1. monoclinic HfO2 [P21/c], Cu on Hf's site, net spin 2 μB at charge -1 and 1 μB at charge -2, in a metastable form at charge -2: HISS (remark: the spin is unsure; such values missed their lab check) relaxation energy (charge -1, from the geometry of charge -2) 1.02 eV, Huang Rhys factor (charge -1, from the geometry of charge -2) 23, effective phonon energy (charge -1, along the -1/-2 configuration coordinate) 38 meV, relaxation energy (charge -2, from the geometry of charge -1) 1.08 eV, Huang Rhys factor (charge -2, from the geometry of charge -1) 25, effective phonon energy (charge -2, along the -1/-2 configuration coordinate) 37 meV
2. diamond cubic Si [Fd-3m], interstitial vanadium atom, spin-polarized, total moment 3 μB at charge state +2 and 4 μB at charge state +1: HSE06 hybrid DFT (remark: this level is far from its measurements; such values missed their lab check) relaxation energy (charge +2, from the geometry of charge +1) 0.02 eV, Huang Rhys factor (charge +2, from the geometry of charge +1) 0.54, effective phonon energy (charge +2, along the +2/+1 configuration coordinate) 31 meV, relaxation energy (charge +1, from the geometry of charge +2) 0.02 eV, Huang Rhys factor (charge +1, from the geometry of charge +2) 0.54, effective phonon energy (charge +1, along the +2/+1 configuration coordinate) 31 meV
3. wurtzite GaN [P63mc], Tc on Ga's site, net spin 2 μB at charge +2 and 1 μB at charge +1: r2SCAN meta-GGA (remark: such values missed their lab check) relaxation energy (charge +2, from the geometry of charge +1) 0.48 eV, Huang Rhys factor (charge +2, from the geometry of charge +1) 10, effective phonon energy (charge +2, along the +2/+1 configuration coordinate) 39 meV, relaxation energy (charge +1, from the geometry of charge +2) 0.47 eV, Huang Rhys factor (charge +1, from the geometry of charge +2) 10, effective phonon energy (charge +1, along the +2/+1 configuration coordinate) 38 meV
4. beta-Si3N4, B_Si–H_i pair, spin magnetic moments of 1 and 0 μB in charge states -1 and -2, respectively, metastable in charge state -2: DD-r²SCAN (remark: one charge is never the lowest (negative U); it has rearranged away from the named sites; the pair isn't bound at some charges; such values missed their lab check) relaxation energy (charge -1, from the geometry of charge -2) 2.30 eV, relaxation energy (charge -2, from the geometry of charge -1) 1.72 eV
5. alpha-quartz SiO2 [P3221], As on O's site, net spin 0 μB at charge +3 and 1 μB at charge +2: HISS (remark: it has rearranged away from the named sites; an unsure charge correction; a lower state was found; such values missed their lab check) relaxation energy (charge +3, from the geometry of charge +2) 1.81 eV, relaxation energy (charge +2, from the geometry of charge +3) 2.28 eV
6. 4H-SiC, C_i, spin-polarized, total moment 1 μB at charge state -1 and 0 μB at charge state -2: HSE06 hybrid DFT (remark: such values missed their lab check) relaxation energy (charge -1, from the geometry of charge -2) 0.46 eV, Huang Rhys factor (charge -1, from the geometry of charge -2) 7.7, effective phonon energy (charge -1, along the -1/-2 configuration coordinate) 54 meV, relaxation energy (charge -2, from the geometry of charge -1) 0.42 eV, Huang Rhys factor (charge -2, from the geometry of charge -1) 6.6, effective phonon energy (charge -2, along the -1/-2 configuration coordinate) 57 meV
7. wurtzite ZnO [P63mc], N on O's site, net spin 2 μB at charge +1 and 1 μB at charge 0: DD-r²SCAN (remark: one charge is never the lowest (negative U); such values missed their lab check) relaxation energy (charge +1, from the geometry of charge 0) 0.68 eV, Huang Rhys factor (charge +1, from the geometry of charge 0) 27, effective phonon energy (charge +1, along the +1/0 configuration coordinate) 20 meV, relaxation energy (charge 0, from the geometry of charge +1) 1.02 eV, Huang Rhys factor (charge 0, from the geometry of charge +1) 31, effective phonon energy (charge 0, along the +1/0 configuration coordinate) 29 meV
8. InGaZnO4 [P2/m], Li_Zn, cation-ordered structure, total magnetic moment 2 μB for q = +1 and 1 μB for q = 0: HSE06 hybrid DFT (remark: from an extrapolated curve; such values missed their lab check) relaxation energy (charge +1, from the geometry of charge 0) 0.87 eV, Huang Rhys factor (charge +1, from the geometry of charge 0) 26
9. β-Ga2O3, C_O, oxygen site having 3 gallium neighbours, mean distance 1.91 Å, excess of spin-up over spin-down worth 1 μB at charge +3 and 0 μB at charge +2, charge +2 relaxed to a metastable form: r2SCAN meta-GGA (remark: it has rearranged away from the named sites; one charge is never the lowest (negative U); a lower electronic state was found; such values missed their lab check) relaxation energy (charge +3, from the geometry of charge +2) 1.45 eV, Huang Rhys factor (charge +3, from the geometry of charge +2) 54, effective phonon energy (charge +3, along the +3/+2 configuration coordinate) 23 meV, relaxation energy (charge +2, from the geometry of charge +3) 1.49 eV, Huang Rhys factor (charge +2, from the geometry of charge +3) 39, effective phonon energy (charge +2, along the +3/+2 configuration coordinate) 34 meV